Computed values

## Ag2HgGeSSe3 [Cm, No. 8], (001) in-plane biaxial strain of +1%
LDA results
min. optical phonon freq. at Γ (imag. as negative): 21.17 cm-1

## HgBeZn2S2Se2 [P2, No. 3]
MACE-MPA-0 (machine-learned potential) results
isotropic aggregate VS: 2.234 km s⁻¹
Debye temperature derived from elastic moduli: 266.2 K